| compound | system | method | remark | overall ΔE‡ (no ZPE correction) [eV] |
|---|---|---|---|---|
| outward diffusion of H at the Ru/Si-terminated CsCl-type RuSi(110) surface | 1.4 H atoms/nm², from its most stable site up to 2.15 Å deep to that on the surface | r2SCAN+rVV10 on rescaled rev-vdW-DF2 geometries | not checked against measurements | 0.03 |